underdense amorphous InGaZnO₄ of density 5.24 g/cm³, O atom (bonded to 2 In and 2 Zn; 3.76 Å from the defect) at interstitial H (charge +1; as a hydroxyl; nearest metals Zn at 2.5 Å, Zn at 2.6 Å, Zn at 2.6 Å, In at 2.7 Å and In at 3.2 Å)
functional: r2SCAN
remark: such values missed their lab check; a learned potential made the glass; includes a lasting rearrangement of the glass
electric quadrupole coupling constant C_Q of the O-17 nucleus: 2.61 MHz
η (EFG): 0.25